First-principles data

PBEsol on HSE06 geometries gives Ni on Al's site in wurtzite AlN (space group P63mc) (charge +1, spin 1, about C3v symmetry, nucleus: Al with 4 N at 1.87 to 1.94 Å, 3.13 Å from the atom with the most spin, mean of 3 alike) (remark: may be spin-contaminated; the isotropic part lacks core polarization) an isotropic ²⁷Al HFCC of 3.27 MHz and a ²⁷Al dipolar hyperfine coupling b (A∥ = a_iso + 2b) of 0.65 MHz.